tetragonal TlBe2Ni4Mn3 in I4/mmm, no. 139 was studied in r²SCAN+rVV10, where its density equals 8.16 g/cc, its E_coh per atom equals 4.23 eV per atom and its N(E_F) equals 0.258 per eV per atom.
Within r2SCAN meta-GGA, tetragonal VMg4O5 in I4/m, no. 87 is found to have a density of 4.01 g/cc, an energy relative to competing phases of 21 meV/atom and an E_coh per atom of 5.38 eV per atom.
Co2In2Cr7S16 in R3m was studied in HSE06 hybrid DFT, where its density equals 3.95 g/cc.
Within r2SCAN meta-GGA, hexagonal Sn2Ni6Si in P-62m, no. 189 is found to have a density of 8.67 g/cc, an energy relative to competing phases of 86 meV/atom, an E_coh per atom of 4.57 eV per atom and a N(E_F) of 0.26 per eV per atom.
Within r2SCAN meta-GGA, BaSiH2 in Pnma is found to have a density of 3.80 g/cc, an E_coh per atom of 3.29 eV per atom and a N(E_F) of 0.044 per eV per atom.
Within DFT (PBE), orthorhombic MnLaO3 in Fdd2, no. 43 is found to have a density of 5.62 g/cc, an energy relative to competing phases of 168 meV/atom and an E_coh per atom of 5.95 eV per atom. In the lab, MnLaO3 (distorted perovskite, pseudocubic) shows a density of 6.89 g/cm³ (calculated from crystal structure). In the lab, MnLaO3 (perovskite, Pnma) shows a cohesive energy of 6.084 eV per atom.
Within r²SCAN+rVV10, TeOF2 in P21 is found to have a density of 4.92 g/cc, an energy relative to competing phases of 41 meV/atom and an E_coh per atom of 3.61 eV per atom.
tetragonal YLaB4C4 in P4/m, no. 83 was studied in r2SCAN meta-GGA, where its density equals 4.84 g/cc, its energy relative to competing phases equals 21 meV/atom, its E_coh per atom equals 6.84 eV per atom and its N(E_F) equals 0.18 per eV per atom.
tetragonal HeCoF3 in I4_1/a, no. 88 was studied in r²SCAN+U, where its density equals 2.95 g/cc and its energy relative to competing phases equals 30 meV/atom.
AgZnF5 in P-1 was studied in r2SCAN meta-GGA, where its density equals 4.65 g/cc and its E_coh per atom equals 3.02 eV per atom.
Within r²SCAN+U, orthorhombic CoCuF6 in Imma, no. 74 is found to have a density of 3.10 g/cc and an energy relative to competing phases of 28 meV/atom.
rhombohedral GaBiO3 in R3c, no. 161 was studied in r²SCAN+rVV10, where its density equals 9.05 g/cc and its E_coh per atom equals 4.52 eV per atom.
rhombohedral Fe2Mn3F12 in R-3c, no. 167 was studied in r²SCAN+U, where its density equals 2.57 g/cc and its energy relative to competing phases equals 102 meV/atom.
Within DFT (PBE), cubic Cd4MgTb in F-43m, no. 216 is found to have a density of 7.39 g/cc, an energy relative to competing phases of 91 meV/atom and a N(E_F) of 0.38 per eV per atom.
hexagonal CuEuAs in P6_3/mmc, no. 194 was studied in r²SCAN+rVV10, where its density equals 7.79 g/cc, its energy relative to competing phases equals -68 meV/atom, its E_coh per atom equals 4.19 eV per atom and its N(E_F) equals 0.35 per eV per atom.
rhombohedral Bi2Si3O9 in R3, no. 146 was studied in DFT (PBE), where its density equals 4.19 g/cc, its energy relative to competing phases equals 83 meV/atom and its E_coh per atom equals 5.52 eV per atom.
rhombohedral Rb2HfB2O6 in R-3m, no. 166 was studied in r2SCAN meta-GGA, where its density equals 5.12 g/cc, its energy relative to competing phases equals -32 meV/atom and its E_coh per atom equals 6.23 eV per atom.
Within r2SCAN meta-GGA, triclinic Cr5LiS8 in P-1, no. 2 is found to have a density of 3.72 g/cc, an energy relative to competing phases of 9 meV/atom and an E_coh per atom of 4.15 eV per atom.
hexagonal PtLuGe in P-6m2, no. 187 was studied in r2SCAN meta-GGA, where its density equals 13.08 g/cc, its energy relative to competing phases equals 48 meV/atom, its E_coh per atom equals 5.76 eV per atom and its N(E_F) equals 0.36 per eV per atom.
Within r2SCAN meta-GGA, orthorhombic Cr3GeC in Cmcm, no. 63 (spin polarisation off) is found to have a density of 7.26 g/cc, an E_coh per atom of 4.28 eV per atom and a N(E_F) of 1.207 per eV per atom.
Within r2SCAN meta-GGA, monoclinic ZnMgCaN2 in P2/m, no. 10 is found to have a density of 4.14 g/cc, an energy relative to competing phases of -3 meV/atom and an E_coh per atom of 3.75 eV per atom.
Within r2SCAN meta-GGA, triclinic ReAuPb2O6 in P-1, no. 2 is found to have a density of 7.91 g/cc, an energy relative to competing phases of 23 meV/atom and an E_coh per atom of 4.71 eV per atom.
Within r2SCAN meta-GGA, orthorhombic PdBa2 in Pnma, no. 62 is found to have a density of 4.87 g/cc, an E_coh per atom of 3.15 eV per atom and a N(E_F) of 0.57 per eV per atom.
Within r2SCAN meta-GGA, L21 VRu2Si is found to have a density of 9.10 g/cc, an E_coh per atom of 6.13 eV per atom and a N(E_F) of 0.51 per eV per atom.